DFT results

DFT-r2SCAN run on purple plague (AuAl2) [Fm-3m, #225] finished: electronic DOS in a window of about ±0.4 eV centered on the Fermi energy = 0.289 states/eV per atom
DFT-PBEsol run on Al3V3N8 [P-6, #174] (remark: doubtful: the average over energy may be far from the value at the Fermi level itself, and can even change the other way) finished: electronic DOS in a window of about ±0.4 eV centered on the Fermi energy = 0.165 states/eV per atom
DFT-PBE run on ordered SrNiSi0.5Ge0.5 [Pmm2, #25] finished: electronic DOS in a window of about ±0.4 eV centered on the Fermi energy = 0.815 states/eV per atom
DFT-PBEsol run on ordered Sn0.125Si0.375Ge0.5 [P3m1, #156], substitutional P impurity at the Ge site (site 3 of 4), 1 of 16 replaced finished: electronic DOS in a window of about ±0.4 eV centered on the Fermi energy = 0.135 states/eV per atom
r2SCAN+D3(BJ) run on TiMoS4 [P-6m2, #187], substitutional Hf impurity at the Ti site, 1 of 4 replaced finished: electronic DOS in a window of about ±0.4 eV centered on the Fermi energy = 0.159 states/eV per atom
DFT (LDA) run on PbSiGe6 [Amm2, #38] finished: electronic DOS in a window of about ±0.4 eV centered on the Fermi energy = 0.099 states/eV per atom, mixing enthalpy with respect to Cmcm SiGe3 and Cmcm PbGe3 = 52.61 meV per atom
DFT-PBE run on W3GeSi5 [Cm, #8] finished: electronic DOS in a window of about ±0.4 eV centered on the Fermi energy = 0.165 states/eV per atom
DFT (LDA) run on Ti2CN [Imm2, #44] (remark: doubtful) finished: electronic DOS in a window of about ±0.4 eV centered on the Fermi energy = 0.617 states/eV per atom